{"compound": "Se2F", "space_group": "C2/m", "method": "LDA", "remark": "doubtful: the smearing may have much effect on the result", "lowest zone-centre optic mode frequency (negative when imaginary) [cm⁻¹]": 38.10}
{"compound": "TiNb2Pb3O9", "space_group": "P-3m1", "method": "MACE-MPA-0 (machine-learned potential)", "lowest zone-centre optic mode frequency (negative when imaginary) [cm⁻¹]": -53.99}
{"compound": "Mo4WNb", "space_group": "Cmmm", "method": "HSE06", "lowest zone-centre optic mode frequency (negative when imaginary) [cm⁻¹]": 160.8}
{"compound": "Ti7PdGe4", "space_group": "P-3m1", "method": "MACE-MPA-0 (machine-learned potential)", "lowest zone-centre optic mode frequency (negative when imaginary) [cm⁻¹]": -43.13}